First-principles data

At the PBE0-1/3 level, MgCd2ZnS4 [P-42m] shows a calculated band-gap energy of 4.1 eV.
At the AM05 level, TiNbWAg [Pmmm] shows a calculated band-gap energy of 0.0 eV.
According to HSEsol, ScMoN3 [Ama2] has a calculated band-gap energy of 1.6 eV.
At the SCAN+rVV10 level, RbICl2 [P63/mmc] (on the lattice of KICl2) shows a calculated band-gap energy of 2.4 eV.